Calculated properties

Ga₄CuMg₃ (P4/mmm, no. 123) / DFT (r2SCAN) / volume per atom 17.0 A^3/atom
CuAuWTe4 (P-42c) / DFT (r2SCAN) / volume per atom 30.4 A^3/atom
Cr₁₂O₁₇S (P2/c, no. 13) / r2SCAN+U / volume per atom 10.1 A^3/atom
Bi₂ZnBa (I4/mmm, no. 139) / DFT (r2SCAN) / volume per atom 32.4 A^3/atom